Simulation summary

Crystal, Symmetry, Case, Functional, Electronic density of states near the Fermi level (within about 0.4 eV) [states/eV per atom]
Pt8La2SrBa, "Immm, #71", on the lattice of BaSrLa2Au8, HSE, 0.415